Calculated properties

Formula; System; Functional; Remark; EB of occupied level 27 (numbered from the HOMO, degenerate levels grouped) [eV]
gaseous SiCl3(OPh); name: trichloro(phenoxy)silane; G0W0@ωB97X-D3(BJ)//ωB97X-D3(BJ); not checked against measurements; 32.5